According to r2SCAN+SOC, CsLi$_2$Sb [Pmmn] (remark: doubtful) has a m$_h$* (harmonic average over directions) of 0.403 m₀.

According to DFT (PBEsol), ZnCPN [Fdd2] has a m$_h$* (harmonic average over directions) of 1.290 m₀.

At the DFT (PBEsol) level, MgHg$_2$Zn$_2$Se$_5$ [I$\bar{4}$m2] shows a m$_h$* (harmonic average over directions) of 0.116 m₀, an arithmetic mean of the Voigt and Reuss shear moduli of 18.35 GPa, a polycrystalline Young's modulus (Hill) of 49.57 GPa, a C$_{11}$ of 86.09 GPa and a C$_{12}$ of 31.74 GPa.

According to DFT (PBEsol), NaAlPo$_2$ [I4/mcm] (remark: doubtful) has a m$_h$* (harmonic average over directions) of 0.374 m₀.

According to r2SCAN meta-GGA, BeCd3TeSe3 [R3m] has a m$_h$* (harmonic average over directions) of 0.360 m₀, an arithmetic mean of the Voigt and Reuss shear moduli of 20.02 GPa, a polycrystalline Young's modulus (Hill) of 53.44 GPa, an enthalpy of mixing ΔH$_{mix}$ from the P$\bar{4}$3m end members BeCd$_3$Se$_4$ and BeCd$_3$Te$_4$ of 13.67 meV per atom, a Poisson's ratio (Hill) of 0.335 and a polycrystalline longitudinal elastic wave velocity v$_l$ of 3.840 km/s.

According to r2SCAN meta-GGA, SrPbSn$_2$O$_6$ [I$\bar{4}$2m] has a m$_h$* (harmonic average over directions) of 1.429 m₀.

According to mBEEF, CsPdBr$_3$ [C2/m] has a m$_h$* (harmonic average over directions) of 2.583 m₀.

At the DFT (PBEsol) level, Ca4GeTe4S [I4] shows a m$_h$* (harmonic average over directions) of 0.639 m₀, a median photon energy of the optical transitions of 3.980 eV and an enthalpy of mixing ΔH$_{mix}$ from the I4 end members Ca$_4$GeS$_5$ and Ca$_4$GeTe$_5$ of 25.81 meV per atom.

According to rev-vdW-DF2, a two-dimensional (2D) nanosheet of Sn$_4$Ge$_4$Se$_5$Te$_3$ [Pm] (2 layers) (remark: doubtful: the cells may differ in a second way, such as a distortion that only some of them made, so their differences needn't come from the stated change) has a m$_h$* (harmonic average over directions) of 0.176 m₀.

At the HSE06+D3 level, Nb$_2$Mo$_2$O$_{11}$ [R$\bar{3}$m] (remark: doubtful) shows a m$_h$* (harmonic average over directions) of 2.071 m₀.

According to r2SCAN meta-GGA, InAlTe3 [P21/c] has a m$_h$* (harmonic average over directions) of 0.687 m₀.

At the DFT (PBEsol) level, Fr$_3$Cu$_3$Sb$_2$ [R$\bar{3}$m] shows a m$_h$* (harmonic average over directions) of 0.667 m₀, an arithmetic mean of the Voigt and Reuss shear moduli of 5.67 GPa, a polycrystalline Young's modulus (Hill) of 15.44 GPa, a C$_{11}$ of 27.45 GPa, a C$_{12}$ of 11.94 GPa and a C$_{13}$ of 13.39 GPa.